RhSi [Pnma], interstitial P, most stable site, P takes a site of Si and pushes that atom out, P next to 6 Rh and 2 Si, host Si displaced off the lattice sites | DFT (r2SCAN) | shortest P-Rh distance: 2.34 Å | shortest P-Si distance: 2.64 Å | distance of P from the nearest ideal Si site (a vacated one): 0.08 Å